DFT results

monoclinic CH5O3P in P2_1/c | r2SCAN+rVV10 | electron mass (at 11° from [101]) 0.53 m_e | electron mass (across that direction) 0.56 m_e
orthorhombic ZnY2As in Amm2 | DFT-r2SCAN | electrons per atom (filled shells, Y 4d) 2.3 | band centre from the Fermi level (filled shells, Y 4d) -1.98 eV | electrons per atom (filled shells, Zn 3d) 9.9 | band centre from the Fermi level (filled shells, Zn 3d) -7.47 eV | electrons per atom (filled shells, As 4s) 1.6 | band centre from the Fermi level (filled shells, As 4s) -11.66 eV